Calculated properties

DFT (PBEsol) gives tetragonal Nb₂RhCo₂ (#127) a N(E) within ~0.2 eV of E_F of 0.808 states/eV per atom, a polycrystalline shear modulus in the Voigt-Reuss-Hill approximation of 98.26 GPa, a modulus of elasticity (Hill average) of 260.0 GPa, a C11 of 361.1 GPa, a C12 of 189.8 GPa and a C13 of 190.7 GPa. HSE06 hybrid DFT predicts that TiMoSi4 (C2/m) has a calculated energy band gap of 0.0 eV. r2SCAN+SOC predicts that rhombohedral Ti₇MoC₄ (#160) has a N(E) within ~0.4 eV of E_F of 0.619 states/eV per atom. r2SCAN+SOC gives Pb(Ge) in hexagonal LaRh₆Ge₃As (#187) (1 of 9 replaced) a N(E) within ~0.4 eV of E_F of 0.391 states/eV per atom. PBEsol+DMFT gives a sheet of NiBi2F8 (C2/m) (1 layer) (remark: not the ground state) a calculated energy band gap of 6.6 eV. r2SCAN+D3(BJ) predicts that an isolated sheet of monoclinic Bi₂Sb₂STe₅ (#10) (layer number N = 1) has a formation energy per atom of -0.2 eV per atom. r2SCAN meta-GGA gives neutral V(Ca) in orthorhombic CaTl₂O₄ (#63) (42-atom host supercell, chemical potentials taken from the elemental phases) an E_form of 9.5 eV. DFT (PBEsol) gives the hexagonal RuPt(112̄0) surface (#187) (d_slab = 8.2 Å) a workfunction of 5.1 eV. r2SCAN meta-GGA gives a neutral Sb vacancy in AuInSb (F-43m) (48-atom cell) a mean radial shift ⟨Δr⟩ of the defect's first neighbours (negative if inward) of 0.145 Å and a greatest distance moved by any host atom of 0.347 Å. HSE06 hybrid DFT gives monoclinic Ti₂TaCrN₃ (#12) a N(E) within ~0.4 eV of E_F of 0.296 states/eV per atom, a DOS spin polarization near E_F of -5.53 % and a maximum local spin moment of 2.761 Bohr magnetons. DFT (PBEsol) gives rhombohedral Sc₂Hf₂Zr (#166) a N(E) within ~0.4 eV of E_F of 1.460 states/eV per atom. DFT (PBEsol) gives the orthorhombic Mg₂InBi(001) surface (#59) (d_slab = 10.5 Å) (remark: doubtful) a N(E) within ~0.2 eV of E_F of 0.428 states/eV per atom. r2SCAN meta-GGA predicts that Se(S) (site 3 of 4) in monoclinic In₅S₇ (#12) (1 of 21 replaced) has a substitutional energy of 0.2 eV. r2SCAN meta-GGA predicts that N(P) (site 1 of 2) in rhombohedral B₇P₂As₃Sb₂ (#160) (1 of 6 replaced) has a substitutional energy of 2.6 eV. DFT (PBEsol) predicts that a (10-10) film of Rh2In2Sn (about 8 Å thick (on the ordered crystal's own axes), with Ga for the outermost In) has a workfunction of 4.6 eV. DFT (PBEsol) predicts that Mn(Cu) in cubic CuBC₄N₄ (#215) (1 of 4 replaced) has a substitutional energy of 0.5 eV. HISS predicts that Mn(Nb) (site 1 of 3) in tetragonal Nb₅Mo (#123) (1 of 20 replaced) has a N(E) within ~0.4 eV of E_F of 0.919 states/eV per atom. DFT (PBEsol) gives monoclinic In₄AlP₂Sb₃ (#5) a polycrystalline shear modulus in the Voigt-Reuss-Hill approximation of 26.42 GPa, a modulus of elasticity (Hill average) of 68.08 GPa, a polycrystalline Poisson's ratio ν (Hill average) of 0.288, an empirical-model Hv of 3.990 GPa and a longitudinal sound velocity v_l (polycrystalline) of 4.142 km s⁻¹. vdW-DF2 gives Ni(Pd) (next to 1 Te) in cubic Pd₁₃Te₃ (#227) (1 of 26 replaced) (remark: doubtful: it includes the strain energy of another functional's geometry) a substitutional energy of 0.4 eV. r2SCAN+SOC gives the tetragonal ZrTaSi(100) surface (#129) (d_slab = 7.6 Å) a workfunction of 4.0 eV. DFT (PBEsol) predicts that orthorhombic Zr₃Co₃ZnHg₂ (#38) has a N(E) within ~0.4 eV of E_F of 0.841 states/eV per atom, a DOS spin polarization near E_F of -3.58 %, a polycrystalline shear modulus in the Voigt-Reuss-Hill approximation of 46.48 GPa, a modulus of elasticity (Hill average) of 126.0 GPa, a highest Γ-point phonon frequency of the simulation cell of 259.7 cm^-1 and a maximum local spin moment of 0.460 Bohr magnetons. DFT-LDA gives the tetragonal Ti₃Mo₂Al(101) surface (#123) (d_slab = 12.1 Å) a N(E) within ~0.2 eV of E_F of 1.091 states/eV per atom. DFT (PBEsol) gives tetragonal PtZn₈ (#139) a V/N of 14 Å3/atom. PBEsol+DMFT gives neutral V(N) (site 1 of 3) in triclinic BaFeN₃ (#2) (supercell of 30 atoms) a largest lasting magnetic moment of any d shell in the paramagnetic regime of 1.119 Bohr magnetons and a maximum instantaneous local moment of a d shell of 2.067 Bohr magnetons.